Within r2SCAN+rVV10, a T-phase (P42/nmc) ZrO2 (100) film with 8 layers of metal ions and vacuum on both sides (bare slab, Miller indices for a 3.6 × 3.6 × 5.2 Å cell) (remark: not checked against measurements; the film left that phase as it relaxed, and what it became depends on the search) is found to have an excess stress per face along the cell's 5.20 Å edge (positive if tensile) of -6.46 N/m, an excess stress per face perpendicular to the cell's 5.20 Å edge (positive if tensile) of 8.80 N/m and a magnitude of the shear excess stress per face along the cell's 5.20 Å edge of 0.04 N/m.